Crystal & Case & Functional & Bader charge of the Zr atom (defect charge +1) [e] \\
\hline
rhombohedral bismuth telluride & substitutional Zr on the Bi site (ZrBi) & r²SCAN+rVV10 & 1.83 \\